Calculations on wurtz-stannite Ag2CdGeS4 with MPB, on r2SCAN+rVV10 with the gap of HSE06 yield a lower wavelength bound of a waveguide's anomalous-dispersion regime of 882 nm. With MPB, on r2SCAN+rVV10 with the gap of HSE06, we obtain for Cd3ZnTe4 [I-42m] a lower wavelength bound of a waveguide's anomalous-dispersion regime of 971 nm. Calculations on Sr2Sc2O5 [Cmce] with MPB, on r2SCAN with the gap of HSE06 yield a lower wavelength bound of a waveguide's anomalous-dispersion regime of 595 nm. Calculations on Sr3Ga4O9 [P-1] with MPB, on r2SCAN with the gap of HSE06 yield a lower wavelength bound of a waveguide's anomalous-dispersion regime of 689 nm. Calculations on Pb3(BO3)2 [C2/m] (gap: own) with MPB, on r2SCAN+rVV10 yield a lower wavelength bound of a waveguide's anomalous-dispersion regime of 794 nm. With MPB, on r2SCAN with the gap of HSE06, we obtain for lanthanum oxytelluride [I4/mmm] a lower wavelength bound of a waveguide's anomalous-dispersion regime of 768 nm. Calculations on In2TeS4 [I4/m] (gap: own) with MPB, on r2SCAN yield a lower wavelength bound of a waveguide's anomalous-dispersion regime of 843 nm. With MPB, on r2SCAN with the gap of G0W0 from r2SCAN, we obtain for the ruthenium silicide RuSi2 [Cmce] (gap: G0W0) (remark: the shortest wavelength that was tried) a lower wavelength bound of a waveguide's anomalous-dispersion regime of 1368 nm.